Computed values

Crystal; Symmetry; System; Functional; Result
Sc2AsTe; R-3m; spin-orbit: if heavy; the bands' velocities (r2SCAN, with PBEsol's spin-orbit correction); plasma frequency (r2SCAN, with any SOC correction) 3.26 eV
Ta5N6; P63/mcm; -; r²SCAN; "shear modulus 181 GPa; elastic modulus 453 GPa"
BeSe; P63mc; (10-10) surface; r2SCAN+rVV10; E_surf 0.82 J/m^2
Y3Ni2B2N3; I4/mmm; spin-orbit: if heavy; isotropic Eliashberg theory in r2SCAN; superconducting transition temperature from isotropic Eliashberg theory 1.0 K
ZnIn8Pb2; P4/mmm; -; r²SCAN; total magnetic moment per atom 0.00 μ_B/atom
LiIn3GaP3TeS; Imm2; temperature: 300; Boltzmann equation in PET-MAD, on a structure that the potential relaxed and DFT didn't; "fractional contribution of the wave-like channel to κph at T = 300 K from the BTE using a machine-learning potential (MLP) 0.37 %; relative weight of the four-phonon channel in the scattering of phonons that carry heat, from MLIP-based Boltzmann transport at 300 K 16.3 %; phonon MFP at 50% of cumulative κL at 300 K from the Boltzmann transport equation with an MLIP 142.5 nm; lattice thermal conductivity κa at 300 K (Boltzmann transport, ML potential) 20.73 W/m-K; κL along b at 300 K (BTE, MLIP) 19.65 W/m-K; lattice thermal conductivity κL in the c direction at 300 K from the phonon BTE with a machine learning interatomic potential 6.17 W/m-K"
MgCoCr4O8; F-43m; -; r2SCAN+U; "crystal density 4.79 g/cm^3; energy relative to competing phases 1 meV/atom"
half-Heusler HfNiSn; -; (1 1 1) facet, without spin polarization; r²SCAN; E_surf 1.96 J/m^2